First-principles data

1. ditantalum nitride (P-31m), P at an interstitial site (P_i), P on the N site with the host atom pushed off it, p(P2) = 1 bar, assuming no compound formation: r2SCAN (remark: not checked against measurements; the lowest interstitial has a host atom off its site, which may take a high barrier to reach; in the undisturbed crystal it would dissolve less, bind to vacancies more strongly and perhaps move faster) log10 of the solubility in P atoms per host atom (100 °C) -24.0, log10 of the solubility in P atoms per host atom (400 °C) -15.5, log10 of the solubility in P atoms per host atom (800 °C) -11.6
2. NiSi (Pnma), interstitial P, P takes a site of Si and pushes that atom out, under 1 bar each of PH3 and H2, if no compound forms: r2SCAN (remark: not checked against measurements; the lowest interstitial has a host atom off its site, which may take a high barrier to reach; in the undisturbed crystal it would dissolve less, bind to vacancies much more strongly and perhaps move faster) log10 of the solubility in P atoms per host atom (100 °C) -35.7, log10 of the solubility in P atoms per host atom (400 °C) -19.3, log10 of the solubility in P atoms per host atom (800 °C) -11.6
3. palladium (Fm-3m), P at an interstitial site (P_i), p(PH3) = p(H2) = 1 bar, assuming no compound formation: PBEsol on rescaled r²SCAN geometries (remark: not checked against measurements; run without spin, though r2SCAN would give the crystal moments; beyond the dilute limit, so only a formal value) log10 of the solubility in P atoms per host atom (100 °C) 16.4, log10 of the solubility in P atoms per host atom (400 °C) 9.3, log10 of the solubility in P atoms per host atom (800 °C) 6.1